First-principles data

monoclinic AlGaN2 (space group Pm) by PBE+D3(BJ) (remark: doubtful: it includes the strain energy of another functional's geometry) → formation enthalpy -0.94 eV atom⁻¹